compound & space group & system & method & remark & result & measured \\
\hline
tetragonal ZnLiPO4 & #82 & uniaxial [100] strain of +1%, laterally clamped & MACE-MPA-0 (machine-learned potential) & - & energy difference ΔE with respect to the unstrained lattice 0.368 meV/atom; uniaxial stress (tension positive) 0.948 GPa & - \\
orthorhombic Li4Na2PSb & #25 & - & PBEsol+D4 & doubtful: it relaxed to a cell whose proportions differ from the given one's by over 8% & min. optical phonon freq. at Γ (imag. as negative) 78.76 cm⁻¹; mean clamped-ion dielectric constant 7.994; static refractive index n(0) averaged over directions 2.827 & - \\
tetragonal Al3MoZr4 & #139 & - & LDA & doubtful: it includes the strain energy of another functional's geometry & formation energy -0.34 eV atom⁻¹ & - \\
hexagonal AlAg5 & #189 & - & HSE06 & - & N(E) within ~0.2 eV of EF 0.229 states/eV per atom & - \\
monoclinic Zn2CdMgS4 & #8 & - & MACE-MPA-0 (machine-learned potential) & - & formation energy -0.91 eV atom⁻¹ & - \\
rhombohedral Zn2SiGeSe6 & #146 & uniaxial strain ε = +0.75% along [0001] & rVV10 & - & energy difference ΔE with respect to the unstrained lattice 0.141 meV/atom; uniaxial stress (tension positive) 0.260 GPa & - \\
orthorhombic HgMgS2 & #26 & - & r2SCAN+D3(BJ)-ATM & - & atomic volume 24.0 A^3/atom & - \\
tetragonal AlCuHf & #129 & - & SevenNet-l3i5 (machine-learned potential) & - & G_Hill 33.41 GPa; Hill-averaged Young's modulus 92.19 GPa; stiffness matrix element C11 144.7 GPa; stiffness matrix element C12 103.2 GPa; stiffness matrix element C13 117.0 GPa; stiffness matrix element C33 222.9 GPa & - \\
rhombohedral Zn5Se2Te3 & #160 & - & LDA & - & atomic volume 24.8 A^3/atom & - \\
cubic Cu2ScMg & #225 & - & revTPSS & - & atomic volume 15.9 A^3/atom & - \\
cinnabar (HgS) & #154 & ε_biax = +0.8% in the (11-20) plane & LDA & - & calculated energy band gap 1.05 eV & unstrained HgS (red HgS, P3121): band gap 2.1 eV \\
monoclinic NbTlO4 & #13 & - & PBEsol & doubtful & direction-averaged hole mass mh (harmonic mean) 1.285 m_0 & - \\